First-principles data

With PBEsol, from the optical spectrum, we obtain for Mg<sub>3</sub>Hg<sub>2</sub>In [Pmma] (wavelength: 250, thickness: 10) a free-carrier plasma energy of 7.90 eV.
With r2SCAN, from the optical spectrum, we obtain for Sn12As2P7 [P-3m1] a free-carrier plasma energy of 4.46 eV.
Calculations on BaCdTlH [P4/nmm] (wavelength: 633, thickness: 10) with r2SCAN, from the optical spectrum yield a free-carrier plasma energy of 3.84 eV.
With PBEsol, from the optical spectrum, we obtain for Ca<sub>2</sub>ZnAl<sub>3</sub> [R-3m] (wavelength: 633, thickness: 10) a free-carrier plasma energy of 5.97 eV.
Calculations on Li5Mg3Pd5Ge5 [R3m] (wavelength: 532, thickness: 10) with PBEsol, from the optical spectrum yield a free-carrier plasma energy of 6.09 eV.
With r2SCAN, from the optical spectrum, we obtain for LiNbPd<sub>2</sub> [Fm-3m] a free-carrier plasma energy of 4.59 eV.
Calculations on Ca<sub>3</sub>Pd<sub>7</sub>B<sub>2</sub> [R-3m] with r2SCAN, from the optical spectrum yield a free-carrier plasma energy of 3.05 eV.
With r2SCAN, from the optical spectrum, we obtain for NaSb [P4/mmm] a free-carrier plasma energy of 7.59 eV.